We ran PBEsol on S substituting for Al at the Σ3 (112)[1-10] symmetric tilt grain boundary in CsCl-type NiAl (1.24 solute atoms per nm²) (remark: not checked against measurements) and found that its most-stable-site segregation energy, bulk NiAl same-site reference, negative when bound is -0.75 eV.